Computed values

When Sr3Fe2O7 [I4/mmm] is calculated with DFT-r2SCAN, the unit-cell parameter a is 3.830 angstrom and the unit cell dimension c is 20.11 angstrom. As measured, Sr3Fe2O7 (I4/mmm) has a = 3.868, c = 20.158 Å (n = 2 Ruddlesden-Popper, ceramic, 298 K, oxygen-deficient (7-delta), in air, X-ray powder diffraction).

We ran DFT-r2SCAN on substitutional Pb on the Al site (Pb_Al) in GaAl2BP4 [Amm2] (1 out of 8) and found that its unit-cell parameter a is 3.714 angstrom, its unit-cell edge length b is 7.425 angstrom, its unit cell dimension c is 10.78 angstrom, its mean distance between the dopant and its 4 nearest neighbours is 2.615 angstrom and its per-atom volume change ΔV/V_0 is 2.181 %.